Simulation summary

HBr phase III by GW (G0W0@PBE) → calculated smallest direct gap 7.498 eV